DFT results

According to r²SCAN ΔSCF on r²SCAN+rVV10 geometries, a V atom (bonded to O and 3 Cl, and to O of the surface) of intact adsorbed VOCl3 on SiO2(101) (α-cristobalite, single SiOH: 4.9 nm⁻²) (adsorbed at a surface density of 0.61 × 10¹⁴ per cm²) (remark: not checked against measurements; less sure, as electrons probably drifted into a level that the hole pulls down; less sure for a transition metal in a compound) has a V 2p3/2 core-level binding energy shift ΔEB referenced to V coordinated by O and 3 Cl in the free VOCl3 molecule of -0.80 eV and a final-state (screening) part of the V 2p3/2 shift (relative to V bonded to O and 3 Cl in gaseous VOCl3) of -0.96 eV.